Computed values

formula	system	functional	remark	result
amorphous SiO2 with 4.1 OH per nm²	reaction O-[C3H9Si]* + Ni(dmap)2 → O-Ni(dmap)* + [C3H9Si]dmap (Ni(dmap)2 = bis(1-dimethylamino-2-propoxo)nickel) at a full inhibitor layer of (dimethylamino)trimethylsilane (bound by SiMe3(NMe2) + H* → SiC3H9* + C2H7N; 2.8 per nm²), 1.45 nm² cell	r2SCAN+rVV10	one patch of a glass that a learned potential made; the slab has a lower form	Bader charge of the reacting Si atom at the transition state 3.00 e; Bader charge of the reacting Ni atom at the transition state 1.08 e
bare Cu(111) slab	bis(ethylcyclopentadienyl)ruthenium adsorbed on a full inhibitor layer of 1-hexene (bound by BuCHCH2 → C6H11* + ½ H2; 2.7 per nm²), less one molecule per cell,, supercell area 1.48 nm², p_gas = 10 Pa	transition-state theory on rev-vdW-DF2//r2SCAN+rVV10	not checked against measurements; the inhibitors move aside, over an unknown barrier; with estimated vibrations	log10 of the equilibrium fractional coverage by the intact molecule, ignoring reactions (250 °C) -5.2